Simulation summary

formula, symmetry, method, remark, highest zone-center phonon [cm-1]
CsEr₂Ag₃Te₅, "Cmcm, orthorhombic", r2SCAN+rVV10, without LO-TO splitting, 149
Nb₇Ni₆ μ phase, -, r2SCAN meta-GGA, without LO-TO splitting, 322
CsBeCl₃, "C2/m, monoclinic", r2SCAN+rVV10, without LO-TO splitting, 624
KP₄N₇, "Pnma, orthorhombic", r2SCAN meta-GGA, without LO-TO splitting, 1349
K₂Y₄Cu₄Se₉, "C2/m, monoclinic", r2SCAN meta-GGA, without LO-TO splitting, 224
Ag₃CuF₆, "P2₁/c, monoclinic", r2SCAN meta-GGA, without LO-TO splitting, 456
ordered Sc₄.₅In₁.₅N, "P3̄m1, trigonal", r2SCAN meta-GGA, without LO-TO splitting, 452
ThTe3, P21/m, r2SCAN+rVV10, without LO-TO splitting, 188
Ba₄Mn₃ScO₁₂, "R3̄m, rhombohedral", r2SCAN+U, without LO-TO splitting, 717
alpha-LZP, -, r2SCAN meta-GGA, has imaginary modes; without LO-TO splitting, 1208
Sr4CaS5, I4/mmm, r2SCAN+rVV10, without LO-TO splitting, 297
CuV₅O₁₂, "C2, monoclinic", PBEsol+U, without LO-TO splitting, 921
KNa₂FeO₃, "Pnma, orthorhombic", r2SCAN+U, without LO-TO splitting, 726
C₄H₆CdO₂S₄, "C2/c, monoclinic", r2SCAN+rVV10, without LO-TO splitting, 3154
La2OTe2, Ibam, r2SCAN+rVV10, without LO-TO splitting, 394
Rb₂PaF₇, "C2/c, monoclinic", r2SCAN meta-GGA, without LO-TO splitting, 541
Heusler Co₂ZrSn, -, r2SCAN meta-GGA, without LO-TO splitting, 210
disilver hydrogen phosphate, "P3₁12, trigonal", r2SCAN meta-GGA, has imaginary modes; without LO-TO splitting, 1354
CrO(PO₄), "Pnma, orthorhombic", r2SCAN+U, without LO-TO splitting, 1159
CaCuSb, "P6₃/mmc, hexagonal", r2SCAN meta-GGA, without LO-TO splitting, 224
Cu₂SnO₃, "Imm2, orthorhombic", r2SCAN meta-GGA, has imaginary modes; without LO-TO splitting, 608
TlMnF₄, "C2/c, monoclinic", r2SCAN+U, without LO-TO splitting, 589
Gd₂W₂O₉, "P1̄, triclinic", r2SCAN meta-GGA, without LO-TO splitting, 929
Ba₂ZnSbO₆, "R3̄m, rhombohedral", r2SCAN meta-GGA, without LO-TO splitting, 733
Ga₄V₂O₉, "P3̄c1, trigonal", r2SCAN+U, without LO-TO splitting, 706
SrAgBiF₆, "P4₂nm, tetragonal", r2SCAN meta-GGA, has imaginary modes; without LO-TO splitting, 464
Cs2NaCoF6, C2/m, r2SCAN+U, without LO-TO splitting, 511
ZnGaAlTeSe₃, "P1, triclinic", r2SCAN+rVV10, without LO-TO splitting, 361
lead diselenide, "C2/m, monoclinic", r2SCAN+rVV10, has imaginary modes; without LO-TO splitting, 272
half-Heusler NbIrSn, -, r2SCAN meta-GGA, without LO-TO splitting, 194
CaLaFeO₄, "C222₁, orthorhombic", r2SCAN+U, has imaginary modes; without LO-TO splitting, 748
AgAlSnTe₄, "I4̄, tetragonal", r2SCAN+rVV10, without LO-TO splitting, 315